Calculated properties

Within rev-vdW-DF2, a neutral C vacancy defect (Va_C) (site 6 of 6) in ordered Ta1.5Nb0.5VC3 in P3m1, trigonal (relative to the pure elements, supercell of 48 atoms) (remark: doubtful: it includes the strain energy of another functional's geometry) is found to have a defect formation energy of 0.10 eV.
Within DFT (PBEsol), a neutral Si vacancy defect (Vac_Si) (site 2 of 2) in TiMoSi2C4 in P3m1, trigonal (relative to the pure elements, supercell of 32 atoms) is found to have a defect formation energy of 4.37 eV.
A neutral Pt vacancy defect (Vac_Pt) in HfPtSi2 in Pmn2_1, orthorhombic (relative to the pure elements, supercell of 32 atoms) was studied in MACE-MPA-0 (machine-learned potential), where its defect formation energy equals 1.66 eV.
A neutral S self-interstitial (S_i) in HgZn5S6 in P3m1, trigonal (relative to the pure elements, supercell of 48 atoms) was studied in r2SCAN meta-GGA (remark: doubtful: it includes the strain energy of another functional's geometry), where its defect formation energy equals 1.90 eV.
Within SOGGA, a neutral Al-on-Zn antisite in Cu3ZnAl2 in Imma (24-atom cell, from the pure elements) (remark: doubtful: it includes the strain energy of another functional's geometry) is found to have a defect formation energy of 0.08 eV.
A neutral Hg vacancy defect (Vac_Hg) in ordered Mg0.5Hg0.5Se0.5Te0.5 in Pmm2, orthorhombic (relative to the pure elements, supercell of 32 atoms) was studied in r2SCAN+D3(BJ) (remark: doubtful: it includes the strain energy of another functional's geometry), where its defect formation energy equals 2.40 eV.
Within vdW-DF-cx, a neutral Sc vacancy defect (Vac_Sc) in Sc2Ru3In in Cmmm, orthorhombic (relative to the pure elements, supercell of 24 atoms) (remark: doubtful: it includes the strain energy of another functional's geometry) is found to have a defect formation energy of 4.54 eV.
A neutral Te vacancy defect (Vac_Te) (next to 2 Cd and 2 Zn) in Cd5ZnSe4Te2 in Cm, monoclinic (relative to the pure elements, supercell of 36 atoms) was studied in r2SCAN+rVV10+SOC (remark: doubtful: it includes the strain energy of another functional's geometry), where its defect formation energy equals 2.90 eV.
Within HSE06 hybrid DFT, a neutral Pd-on-Cu antisite in Hf4PdCu in P4/mmm (54-atom cell, from the pure elements) (remark: doubtful: it includes the strain energy of another functional's geometry) is found to have a defect formation energy of -1.29 eV.
Within r2SCAN meta-GGA, a neutral As vacancy defect (Vac_As) in ordered BaAgAs0.5Sb0.5 in P-6m2, hexagonal (relative to the pure elements, supercell of 24 atoms) is found to have a defect formation energy of 3.34 eV.
Neutral antisite Al on the In sublattice (Al_In) in InAlNSb in P3m1, trigonal (relative to the pure elements, supercell of 36 atoms) was studied in HSE06 hybrid DFT (remark: doubtful: it includes the strain energy of another functional's geometry), where its defect formation energy equals -0.80 eV.
Within r2SCAN+SOC, a neutral In vacancy defect (Vac_In) (12-fold site) in Y3PdIn5 in P31m, trigonal (relative to the pure elements, supercell of 27 atoms) (remark: doubtful: it includes the strain energy of another functional's geometry) is found to have a defect formation energy of 1.76 eV.
A neutral In vacancy defect (Vac_In) (next to 9 Ag and 3 In) in Ag5In4 in P-1, triclinic (In-rich environment, 36 atoms per supercell) was studied in r2SCAN meta-GGA, where its defect formation energy equals 0.50 eV.
Within MACE-MPA-0+D3(BJ) (machine-learned potential), a neutral Ge self-interstitial (Ge_i) in ordered Ge0.75Si0.25C in P-6m2, hexagonal (relative to the pure elements, supercell of 32 atoms) is found to have a defect formation energy of -3.11 eV.
Within BLYP, a neutral Zn-on-Mo antisite in MoRh2Zn in P4/mmm (32-atom cell, from the pure elements) (remark: doubtful: it includes the strain energy of another functional's geometry) is found to have a defect formation energy of -0.27 eV.
Within PET-OMat-S (machine-learned potential), neutral antisite S on the Pb sublattice (S_Pb) (site 1 of 6) in Pb6SnS3Se4 in P1, triclinic (relative to the pure elements, supercell of 28 atoms) is found to have a defect formation energy of 2.19 eV.
A neutral Cu vacancy defect (Vac_Cu) (site 3 of 3) in Ba2Cu4GeSb3 in P-4m2, tetragonal (relative to the pure elements, supercell of 30 atoms) was studied in AM05 (remark: doubtful: it includes the strain energy of another functional's geometry), where its defect formation energy equals 0.47 eV.
Within HSE06 hybrid DFT, a neutral Sc vacancy (site 2 of 2) in Y2Sc3GaN6 in C2/m (36-atom cell, from the pure elements) (remark: doubtful: it includes the strain energy of another functional's geometry) is found to have a defect formation energy of 11.05 eV.
A neutral Sn vacancy defect (Vac_Sn) (site 2 of 3) in Sn3GeO5 in P2_1, monoclinic (relative to the pure elements, supercell of 36 atoms) was studied in HSE06 hybrid DFT, where its defect formation energy equals 1.66 eV.
Within mBEEF, neutral antisite Ru on the Pt sublattice (Ru_Pt) in Ru5Pt in P-62m, hexagonal (Ru-rich environment, 36 atoms per supercell) (remark: doubtful: it includes the strain energy of another functional's geometry) is found to have a defect formation energy of -0.07 eV.
Within vdW-DF-C09, a neutral Ni-on-Mg antisite (14-fold site) in Mg3Ni2In2 in R-3m (28-atom cell, from the pure elements) (remark: doubtful: it includes the strain energy of another functional's geometry) is found to have a defect formation energy of 0.40 eV.
Within HSE06 hybrid DFT, a neutral O self-interstitial (O_i) in Ba2FeTaO6 in P4/mmm, tetragonal (relative to the pure elements, supercell of 30 atoms) (remark: not the ground state; doubtful: it includes the strain energy of another functional's geometry) is found to have a defect formation energy of 1.87 eV.
Within PET-OMAD-S (machine-learned potential), a neutral As vacancy defect (Vac_As) in ZrPd5As in P4/mmm, tetragonal (relative to the pure elements, supercell of 28 atoms) is found to have a defect formation energy of 1.88 eV.
A neutral Nb-on-Zn antisite in Nb2Rh9Zn in P4/mmm (48-atom cell, from the pure elements) was studied in PET-OMat-S (machine-learned potential), where its defect formation energy equals -1.40 eV.
A neutral Sn-on-Se antisite (next to 1 Sn and 2 Te) in a sheet of Sn2TeSe6 (27-atom cell, from the pure elements) was studied in r2SCAN meta-GGA, where its defect formation energy equals 1.06 eV.
Within PET-OMAD-S (machine-learned potential), a neutral Ti vacancy (site 1 of 3) in HfZrTi3N5 in I4mm (50-atom cell, from the pure elements) is found to have a defect formation energy of 2.76 eV.
A neutral Ba vacancy defect (Vac_Ba) in ordered Ba0.75Sr0.25Au in Im-3m, cubic (relative to the pure elements, supercell of 32 atoms) was studied in r2SCAN meta-GGA, where its defect formation energy equals 1.64 eV.
Neutral antisite Sn on the Sb sublattice (Sn_Sb) in MnSnSb2O8 in Cmmm, orthorhombic (relative to the pure elements, supercell of 24 atoms) was studied in HSE06 hybrid DFT (remark: not the ground state; doubtful: it includes the strain energy of another functional's geometry), where its defect formation energy equals -0.71 eV.
A neutral N vacancy defect (Vac_N) (next to 1 Al, 2 B and 1 In) in ordered In0.5Al0.5BN2 in Pmm2, orthorhombic (relative to the pure elements, supercell of 32 atoms) was studied in MACE-MPA-0+D3(BJ) (machine-learned potential), where its defect formation energy equals 0.84 eV.
Within DFT (PBEsol), a neutral Ga vacancy defect (Vac_Ga) (site 2 of 7) in Ga7P4As2Sb in Cm, monoclinic (relative to the pure elements, supercell of 42 atoms) (remark: doubtful) is found to have a defect formation energy of 3.55 eV.
Neutral antisite W on the Mo sublattice (W_Mo) in W2MoGe2Si4 in I4mm, tetragonal (relative to the pure elements, supercell of 36 atoms) was studied in DFT (PBEsol), where its defect formation energy equals 0.54 eV.
A neutral Hf vacancy defect (Vac_Hf) (site 3 of 3) in Hf10Ga6C in P-31m, trigonal (relative to the pure elements, supercell of 34 atoms) was studied in HSE06 hybrid DFT (remark: doubtful: it includes the strain energy of another functional's geometry), where its defect formation energy equals 4.44 eV.